Computed values

| compound | symmetry | system | functional | remark | result |
|---|---|---|---|---|---|
| ordered Cd0.25Zn0.75Se | P-4m2 | Sb replacing Se (Sb_Se) (next to 4 Zn), substitution level 1/16 | PBEsol | doubtful: the k-mesh, or the interpolation on it, may be too coarse | M_tot per cell 0.333 μB; maximum spin magnetic moment on a single atom 0.077 μB |
| ordered Mg0.25Cd0.75Te | P-43m | Cu replacing Cd (Cu_Cd), substitution level 1/12 | PBEsol | doubtful | M_tot per cell 0.147 μB; maximum spin magnetic moment on a single atom 0.028 μB |
| MnMg3N3 | Cmcm | C replacing N (C_N) (6-fold site), substitution level 1/12 | r2SCAN | - | M_tot per cell 1 μB; maximum spin magnetic moment on a single atom 1.715 μB |
| PdGeS3 | C2/m | Bi substituting for Ge, 1 in 6 | LDA | - | M_tot per cell 0.940 μB; maximum spin magnetic moment on a single atom 0.168 μB |
| Sn2GeSi3N8 | R3m | Bi replacing Sn (Bi_Sn) (4-fold site), substitution level 1/4 | PBEsol | doubtful | M_tot per cell 0.151 μB; maximum spin magnetic moment on a single atom 0.040 μB |
| Au3Pt12V | P4/mmm | neutral Au vacancy (Vac_Au) (site 2 of 2), 32-atom supercell | r2SCAN | doubtful | M_tot per cell 1.537 μB |
| Mg2PN3 | Cmc21 | Sb substituting for Mg, 25% Sb | r2SCAN+D3(BJ)-ATM | - | M_tot per cell 1 μB; maximum spin magnetic moment on a single atom 0.176 μB |
| PtFeZr2Sb2 | I-42d | neutral Fe antisite on the Pt site (Fe_Pt), 24-atom supercell | PBEsol | doubtful | M_tot per cell 2 μB |